Simulation summary

crystal  space group  system  method  remark  result
AsPdY  P63mc, #186  -  HSE06  -  volume 19.8 Å³ per atom
MoPtRhTa  Pmmm, #47  -  PBEsol  without LO-TO splitting  top optical phonon 220 cm⁻¹
Fe9Al2Zn  P-3m1  -  MACE-MPA-0 (machine-learned potential)  -  volume 12.0 Å³ per atom
ordered AlP0.2Sb0.8  R3m, #160  -  r²SCAN+SOC  -  volume 27.6 Å³ per atom
HfV5W2  I4/mmm, #139  -  PBEsol  -  elastic constant C33 307.8 GPa; elastic constant C44 42.22 GPa; Poisson's ratio (Hill average) 0.379; longitudinal speed of sound in a polycrystal 4.959 km/s; transverse speed of sound in a polycrystal 2.192 km/s; elastic Debye temperature 302.0 K
Ni2Bi  Fd-3m  -  PBEsol  -  theoretical band gap 0.00 eV
PbSb4SnZn2  I-4, #82  at a pressure of 6 GPa  r²SCAN+SOC  -  density of states within about 0.2 eV of the Fermi level 0.049 states/eV per atom
CsF4O2OsRb  Cm, #8  ε_biax = +3% in the (001) plane  B1WC  -  theoretical band gap 2.96 eV
ordered SrAg3Al1.5Ga0.5  P-6m2, #187  -  r2SCAN  -  energy of formation -0.23 eV per atom
AsBrMgSr  P4/nmm, #129  -  LDA  doubtful: it includes the strain energy of another functional's geometry  energy of formation -1.38 eV per atom
Br6GaGeRb  P312, #149  -  LAK  doubtful  hole mass (harmonic mean over directions) 4.986 m_e
AuNb  P21/m, #11  -  HSE06  without LO-TO splitting  top optical phonon 247 cm⁻¹